{"compound": "Mn2OF3", "space_group": "No. 74", "method": "r²SCAN+U and HSE06", "static dielectric constant": 11.0}
{"compound": "TiHf2Sr3O9", "space_group": "No. 164", "system": "valence-band holes", "method": "r²SCAN + SOC", "Seebeck coefficient at 900 K (doping 1e+18 per cm³) [μV/K]": 844, "Seebeck coefficient at 900 K (doping 1e+19 per cm³) [μV/K]": 646, "Seebeck coefficient at 900 K (doping 1e+20 per cm³) [μV/K]": 448, "Seebeck coefficient at 900 K (doping 1e+21 per cm³) [μV/K]": 250}
{"compound": "m-lithium zirconate", "system": "conduction electrons", "method": "r²SCAN + SOC", "Seebeck coefficient at 300 K (doping 1e+18 per cm³) [μV/K]": -486, "Seebeck coefficient at 300 K (doping 1e+19 per cm³) [μV/K]": -291, "Seebeck coefficient at 300 K (doping 1e+20 per cm³) [μV/K]": -121, "Seebeck coefficient at 300 K (doping 1e+21 per cm³) [μV/K]": -57}
{"compound": "BaCaAs2", "space_group": "P-6m2", "system": "at 300 K", "method": "r²SCAN+rVV10", "median free path (heat carriers) [nm]": 33, "median speed (heat carriers) [km/s]": 2.1, "median lifetime (heat carriers) [ps]": 14}